DFT results

compound & space group & functional & result \\
\hline
SrRhAs & P213, #198 & rev-vdW-DF2 & DOS within ~0.4 eV of EF 0.337 states/eV per atom \\
Cu2GeSe2Te & Imm2, #44 & PET-OMat-S (machine-learned potential) & volume per atom 24 Å³/atom \\